Computed values

compound & symmetry & case & functional & average lateral strain [%] \\
\hline
CdZrN2 & I41/amd & +1% uniaxial strain along [001] & hybrid DFT (HSE06) & -0.264 \\
zircon-type hafnium(IV) silicate & - & +1.5% strain applied along the [110] axis & DFT (r2SCAN) & -0.535 \\
Au7Ni2 & P-31m & -0.5% uniaxial strain along [1-100] & DFT (r2SCAN) & 0.212 \\
trigonal Fe3Ir2Ni5 & P3m1 & +3% strain applied along the [0001] axis & DFT (PBEsol) & -0.594 \\
tetragonal HfTiCoIn & P4mm & +1% strain applied along the [110] axis & DFT (PBEsol) & -0.446 \\
CdI2-type hafnium(IV) telluride & - & -1.6% strain applied along the [11-20] axis & r²SCAN+D3(BJ) & 0.303 \\
hexagonal WNi7 & P-6m2 & -3% strain applied along the [1-100] axis & DFT (r2SCAN) & 1.013 \\
rhombohedral LiNO3 (lithium nitrate) & R-3c & +1.5% strain applied along the [1-100] axis & DFT (PBEsol) & -0.319 \\
LaPtPb2Si & I4mm & -2.4% uniaxial strain along [110] & DFT (r2SCAN) & 0.817 \\
rhombohedral BaCaBiBr & R-3m & -3% strain applied along the [1-100] axis & DFT (r2SCAN) & 1.100 \\
tetragonal MoFeIr2 & P4/mmm & +2.4% strain applied along the [001] axis & DFT (r2SCAN) & -0.648 \\
tetragonal MgMnSi & P4/nmm & +2.4% strain applied along the [001] axis & DFT (PBEsol) & -0.509 \\
A7 P & R-3m & +1% uniaxial strain along [1-100] & r²SCAN+D3(BJ) & -0.288 \\
tetragonal CSi7 & P-4m2 & -1.5% strain applied along the [110] axis & DFT (r2SCAN) & 0.403 \\
famatinite Cu3SbS4 & - & +1% strain applied along the [001] axis & DFT (r2SCAN) & -0.376 \\
NaLi2AcP2 & P-3m1 & -0.8% uniaxial strain along [0001] & hybrid DFT (HSE06) & 0.158 \\